Task: estimate the PBEsol result for Ti5AlSiC3 (R3m, #160).
Answer: D_calc 4.389 g cm⁻³, mean nearest-neighbor separation 2.225 Å, a-axis lattice constant 3.041 Å, lattice constant c 46.82 Å and mean first-shell distance ⟨R⟩ for the Ti site 2.111 Å